r²SCAN+rVV10 run on H/Ge(110) at a coverage of one H on every top-layer Ge atom, etch step (*Ge)(*GeH)GeF2 + HF(g) + HF(g) → (*Ge)GeF3 + *GeH2 + HF(g) (HF breaking the Ge-Ge chain bond, with a second HF as the proton's relay; once the site has reacted with 1 HF), 1.36 nm² cell (remark: this method missed its lab check on barriers) finished: reaction barrier measured from the adsorbed initial state = 1.82 eV, barrier height relative to the separated reactants = 0.92 eV, reverse barrier from the adsorbed products = 1.13 eV
RPBE//r²SCAN+rVV10 run on α-cristobalite SiO₂(101) with a single-silanol density of 4.9 × 10^14 cm⁻², etch step (*O)SiF3 + HF(g) + H2O(g) → *OH + H2O(g) + SiF4(g) (HF breaking the last Si-O back bond, with H2O as the proton's relay; once the site has reacted with 2 HF), 1.63 nm² cell (remark: r2SCAN+rVV10 missed its lab check on barriers) finished: reaction barrier with respect to the adsorbed reactant = 1.42 eV, TS energy relative to separated reactants = 0.70 eV, reverse barrier from the adsorbed products = 1.32 eV, overall barrier including desorption (largest rise from any state to a later one) = 1.42 eV
HSE06-D3(BJ)//r²SCAN+rVV10 run on bare silicon (111) surface, 2×2 adatom–rest-atom reconstruction, etch step COF2(g) → COF (on 1 Si) + F (on 1 Si) (COF2 breaking its C-F bond), 1.54 nm² cell (remark: not checked against measurements; a barrierless path may exist; a higher saddle may lie on the way; other bonds change too; the path starts from an adduct; the saddle covers only a later part of the step) finished: activation energy from the initial state = 1.34 eV, TS energy relative to separated reactants = -0.30 eV
r²SCAN+rVV10 run on fluorinated α-Al₂O₃(0001) with 15.3 F/nm², ligand transfer F* + CH3COCl → Cl* + CH3COF, which hands Cl to a top Al atom (originally bonded to 3 O and 3 F), 1.37 nm² cell (remark: this method missed its lab check on barriers; a higher saddle may lie on the way; a surface atom is also pulled from its site; the products lie above the transition state; the saddle covers only part of the step) finished: reaction barrier with respect to the adsorbed reactant = 1.71 eV, TS energy relative to separated reactants = 1.42 eV
rev-vdW-DF2//r²SCAN+rVV10 run on β-Si₃N₄(0001) (F: 6.0 nm⁻², NH: 6.0 nm⁻²), etch step (*N)2SiF2 + HF(g) + HF(g) → (*N)SiF3 + *NH + HF(g) (HF breaking the Si-N back bond, with a second HF as the proton's relay; once the site has reacted with 1 HF; the site also has a dative bond to *NH2), 1.50 nm² cell (remark: r2SCAN+rVV10 missed its lab check on barriers; a higher saddle may lie on the way; a lower path may exist) finished: reaction barrier measured from the adsorbed initial state = 1.56 eV, barrier height relative to the separated reactants = 0.52 eV
r²SCAN+rVV10 run on bare p(2×2)-reconstructed Si₀.₅Ge₀.₅(100) with buckled dimers, etch step (*Ge)2(*SiF)GeF → the surface without it + GeF2(g) (GeF2 leaving, with its neighbour's F; once the site has reacted with 1 F2), 1.22 nm² cell (remark: this method missed its lab check on barriers; for the first to leave a perfect terrace; it's only for a move to another site; one random arrangement of the alloy; other bonds change too; the saddle covers only part of the step; the saddle may be that of another motion) finished: energy barrier = 3.70 eV, reverse barrier from an intermediate = 0.68 eV, overall energy barrier (largest increase from any state to a subsequent one, including desorption) = 4.68 eV